{"compound": "Ag2AlCu", "space_group": "P4mm, No. 99", "system": "(110) face, 4.3 Å film", "method": "r2SCAN", "mean NN distance [Å]": 2.567, "slab thickness d between the centres of the outermost atoms [Å]": 2.482, "smallest interatomic separation [Å]": 2.475}
{"compound": "α-O4Sr2V", "space_group": "I4/mmm, No. 139", "system": "point defect Cd_Sr, 1 in 10", "method": "r2SCAN", "DOS near E_F (about ±0.4 eV) [states/eV per atom]": 0.254, "spin polarization around the Fermi energy [%]": 93.44, "net spin magnetic moment per cell [μB]": 4.99, "highest spin magnetic moment among all atomic sites [μB]": 1.032}